Task: estimate the r2SCAN+rVV10 result for Rb2MgGeBr6 (space group #225).
Answer: n-type DOS effective mass 0.85 m₀, CB effective density of states at 300 K 2e+19 cm^-3, energy of the next conduction band above the lowest one 1.73 eV, effective mass of a hole (m*_h) 1.2 m₀, hole density-of-states effective mass 6.5 m₀ and effective density of states in the valence band at 300 K 4.1e+20 cm^-3

Q: What does r2SCAN give for CaNi2Ga5 (space group #71)?
A: The bandwidth of hyperbolic dispersion is 0.00 eV and the average imaginary part of the interband relative permittivity (800–2500 nm) is 39.